r2SCAN predicts that TmNiSn (space group Pnma) has a C11 of 166 GPa, a C12 of 48.3 GPa, a C13 of 65.1 GPa, a C22 of 164 GPa, a C23 of 108 GPa and a C33 of 166 GPa.